{"formula": "pyrite-type ZnSe2", "sg": "Pa-3", "xc": "r2SCAN+rVV10, with faces that a learned potential relaxed and DFT didn't", "5 nm particle formation energy from slabs optimized with a machine learning potential rather than DFT [eV/atom]": -0.372}
{"formula": "CuMg3AlTe5", "sg": "P1", "xc": "r2SCAN+rVV10", "volume per atom [Å3/atom]": 30.7}